{"formula": "O vacancy at the 180° domain wall on (010) in polar orthorhombic (Pca2₁) HfO2", "case": "with the tetragonal pattern reversed and the polar layers in register, which is locally Pbca, at +1% biaxial strain across the polar axis, charge 0, defect at (0.25, 0.25, 0.25) of the non-polar parent's cell, 4-fold O site, one defect per 53 Å² of wall", "xc": "LDA on r²SCAN+rVV10 geometries", "remark": "not checked against measurements", "binding energy to the wall (positive if they attract) [eV]": 0.014, "size of its energy difference between the two domains [eV]": 0.000}